Relaxed structures from a DFT study of the aqueous cleavage of the Ga-P bond of Ga(OH)2(H2O)-PH2 (a cluster model of GaP) by HF; 1 further explicit water

They can include metastable forms and fragments. Learned potentials proposed many of the starting structures.

An intermediate (1 F, 1 Ga, 9 H, 4 O and 1 P atoms, singlet), relaxed in B3LYP-D4 in a continuum of water:
16
pbc="F F F"
O 0.988 0.774 0.485
Ga -0.416 -0.122 -0.35
O 0.868 -1.748 -0.743
O -1.646 -1.187 0.529
P -2.116 1.857 -0.173
F -0.541 0.096 -2.179
O 2.972 -0.987 0.728
H 1.734 -1.648 -0.256
H 1.089 -1.817 -1.687
H -1.327 -2.1 0.587
H -1.755 3.078 -0.778
H -2.534 2.324 1.09
H -3.369 1.643 -0.783
H 2.346 -0.22 0.824
H 3.008 -1.403 1.602
H 0.699 1.46 1.105

The products' complex (1 F, 1 Ga, 9 H, 4 O and 1 P atoms, singlet), relaxed in B3LYP-D4 in a continuum of water:
16
pbc="F F F"
O -2.464 0.25 -1.787
Ga -1.086 -0.474 -0.339
O -1.031 1.249 0.319
O 0.32 -1.249 1.057
P 2.81 0.914 0.703
F 0.126 -0.872 -1.66
O -2.345 -1.756 0.073
H -2.139 1.006 -2.305
H -0.38 1.327 1.031
H 4.184 0.847 1.042
H -2.742 -0.414 -2.44
H 2.59 2.215 1.221
H 3.005 1.321 -0.641
H 1.143 -0.704 1.06
H 0.002 -1.246 1.976
H -1.992 -2.414 0.689
